Calculated properties

* Mn4GaSn3 (R3, rhombohedral): SevenNet-l3i5 (machine-learned potential) (remark: without LO-TO splitting) top optical phonon 175 cm⁻¹
* manganese(II) sulfate (Cmcm, orthorhombic), -3.6% isotropic strain within the (001) plane: DFT (r2SCAN) (remark: without LO-TO splitting) top optical phonon 1253 cm⁻¹
* AuPd4Sb (R-3m, rhombohedral): DFT-PBEsol (remark: without LO-TO splitting) top optical phonon 220 cm⁻¹
* Hf5Mn4Co (P4/mmm, tetragonal): MACE-MPA-0 (machine-learned potential) (remark: without LO-TO splitting) top optical phonon 217 cm⁻¹
* Mn2Co3Al (P-3m1, trigonal): MACE-MPA-0 (machine-learned potential) (remark: without LO-TO splitting) top optical phonon 338 cm⁻¹
* In2AlSb3 (Imm2, orthorhombic): AM05 (remark: without LO-TO splitting) top optical phonon 305 cm⁻¹
* Cu2Zn2SSe3 (Cmmm): PET-MAD-S 1.6 (machine-learned potential) (remark: without LO-TO splitting) top optical phonon 255 cm⁻¹
* hcp palladium (P6_3/mmc, hexagonal): BLYP (remark: without LO-TO splitting) top optical phonon 180 cm⁻¹